ordered GaTe0.25Se0.75 (#156), sheared by +0.75% between the [1-100] and [0001] axes by HSE06@PBE => calculated band gap 1.07 eV
TiMoN (#31) by r²SCAN => average DOS within approximately ±0.2 eV of the Fermi level 0.514 states/eV per atom
WSSe, 2D form, strained -2% along both in-plane axes by PBE => mean nearest-neighbour distance 2.452 Å, thickness between the outermost atoms 3.301 Å, shortest center-to-vertex distance in the W coordination polyhedron 2.413 Å, maximum distance from W to its first-shell neighbors 2.531 Å
FeLiI4, 2D form by MS2 => net spin moment 0.00 μ_B/atom